Simulation summary

At the DFT-r2SCAN level, chromium substituting for aluminum in InAl3P4 in No. 215 (ordered alloy) shows a nearest-neighbor Cr-P distance (charge state -2) of 2.43 Å and a Cr off-site displacement, q = -2 of 0.01 Å.